gaseous WOCl4(C2H4), name: tetrachloro(ethylene)oxotungsten
functional: ωB97X-D3(BJ)
Hirshfeld charge on the W atom: 0.67 e
Hirshfeld charge on the O atom: -0.22 e
Hirshfeld charge on each Cl atom: -0.12 e
Hirshfeld charge on the ethylene ligand: 0.03 e

gaseous W(CO)4(NH3), name: amminetetracarbonyltungsten
functional: ωB97X-D3(BJ)
Hirshfeld charge on the W atom: 0.13 e
least positive Hirshfeld charge on one carbonyl ligand: -0.16 e
most positive Hirshfeld charge on one carbonyl ligand: -0.07 e
Hirshfeld charge on the ammine ligand: 0.30 e

gaseous W(vinyl)F5⁻, doublet, anion of: pentafluoro(vinyl)tungsten
functional: ωB97X-D3(BJ)
Hirshfeld charge on the W atom: 0.67 e
Hirshfeld charge on the vinyl ligand: -0.35 e
least positive Hirshfeld charge on one F atom: -0.33 e
most positive Hirshfeld charge on one F atom: -0.22 e
Hirshfeld spin population on the W atom: 0.75
Hirshfeld spin population on the vinyl ligand: 0.08

gaseous WCp(CO)2⁺, singlet, cation of: dicarbonyl(cyclopentadienyl)tungsten
functional: ωB97X-D3(BJ)
remark: a ground state's spin is unsure
Hirshfeld charge on the W atom: 0.50 e
Hirshfeld charge on the cyclopentadienyl ligand: 0.37 e
Hirshfeld charge on each carbonyl ligand: 0.06 e

gaseous W(CO)5, name: pentacarbonyltungsten
functional: ωB97X-D3(BJ)
Hirshfeld charge on the W atom: 0.15 e
least positive Hirshfeld charge on one carbonyl ligand: -0.10 e
most positive Hirshfeld charge on one carbonyl ligand: -0.01 e

gaseous WCl5(OH2)⁻, triplet, anion of: aquapentachlorotungsten
functional: ωB97X-D3(BJ)
Hirshfeld charge on the W atom: 0.32 e
least positive Hirshfeld charge on one Cl atom: -0.35 e
most positive Hirshfeld charge on one Cl atom: -0.22 e
Hirshfeld charge on the aqua ligand: 0.14 e
Hirshfeld spin population on the W atom: 1.57
lowest Hirshfeld spin population on one Cl atom: 0.05

gaseous W(CO)3⁻, doublet, anion of: tricarbonyltungsten
functional: ωB97X-D3(BJ)
Hirshfeld charge on the W atom: -0.15 e
Hirshfeld charge on each carbonyl ligand: -0.28 e
Hirshfeld spin population on the W atom: 0.94
Hirshfeld spin population on each carbonyl ligand: 0.02

gaseous WCl5(PMe3), name: pentachloro(trimethylphosphine)tungsten
functional: ωB97X-D3(BJ)
Hirshfeld charge on the W atom: 0.41 e
least positive Hirshfeld charge on one Cl atom: -0.19 e
most positive Hirshfeld charge on one Cl atom: -0.10 e
Hirshfeld charge on the trimethylphosphine ligand: 0.33 e
Hirshfeld spin population on the W atom: 0.74
lowest Hirshfeld spin population on one Cl atom: -0.01

gaseous WMe4, name: tetramethyltungsten
functional: ωB97X-D3(BJ)
Hirshfeld charge on the W atom: 0.55 e
Hirshfeld charge on each methyl ligand: -0.14 e
Hirshfeld spin population on the W atom: 1.67
Hirshfeld spin population on each methyl ligand: 0.08

gaseous WF2(NH2)⁻, triplet, anion of: amidodifluorotungsten
functional: ωB97X-D3(BJ)
Hirshfeld charge on the W atom: -0.09 e
Hirshfeld charge on each F atom: -0.32 e
Hirshfeld charge on the amido ligand: -0.26 e
Hirshfeld spin population on the W atom: 1.82
Hirshfeld spin population on each F atom: 0.06
Hirshfeld spin population on the amido ligand: 0.06

gaseous WH2Cl⁺, triplet, cation of: chlorodihydridotungsten
functional: ωB97X-D3(BJ)
Hirshfeld charge on the W atom: 0.90 e
Hirshfeld charge on each H atom: -0.02 e
Hirshfeld charge on the Cl atom: 0.14 e
Hirshfeld spin population on the W atom: 1.93
Hirshfeld spin population on each H atom: 0.01
Hirshfeld spin population on the Cl atom: 0.05